Calculated properties

r²SCAN run on amorphous InGaZnO4 (cooled at 270 K/ps), Zn atom (bonded to 4 O; to 3 O without the defect; 3.22 Å from the defect) at an O vacancy (charge 0; the missing O was bonded to 2 In and 1 Ga; nearest metals Ga at 1.1 Å, In at 2.0 Å, In at 3.0 Å, Zn at 3.2 Å and In at 3.6 Å) (remark: not checked against measurements; a learned potential made the glass; includes a lasting rearrangement of the glass; with the core hole its sign may differ) finished: initial-state Zn 1s binding-energy shift (relative to its element's mean in the defect-free film) = -0.07 eV, initial-state Zn 1s binding-energy shift (relative to the same atom without the defect) = -0.77 eV